Simulation summary

rhombohedral CsScSe2 in R-3m (temperature: 600, doping: 21) was studied in r²SCAN, where its p-type Fermi surface complexity factor Nv*K* (10²¹ cm⁻³, 600 K) equals 1.5, its peak thermoelectric power factor (PF) for holes at 600 K with a constant relaxation time of 10 fs equals 23.4 μW/(cm K²), its p-type PF_max (best axis, 600 K, τ = 10 fs) equals 33.2 μW/(cm K²) and its p-type power factor anisotropy at 600 K (best-axis peak over worst-axis value at the same doping) equals 8.1.
Within r²SCAN, trigonal RuCuAl3 in P3m1 is found to have a V/N of 15.1 Å^3/atom.
Within r²SCAN, MnFeRh2 in P4/mmm is found to have a V/N of 13.8 Å^3/atom.
Within r2SCAN, harmonic, MgHfAuB3 in P-3m1 (element: Au) is found to have a min ω_opt(Γ) (r2SCAN, < 0 if imaginary) of 40 cm-1, a r2SCAN wavenumber of the highest optical mode at Γ excluding the non-analytical term of 854 cm-1, a min. cell-doubling phonon freq. (r2SCAN, imaginary as negative) of 21 cm-1, a r2SCAN most negative phonon frequency (0 if no imaginary modes) of -11 cm-1 and an upper limit of the r2SCAN phonon spectrum of 854 cm-1.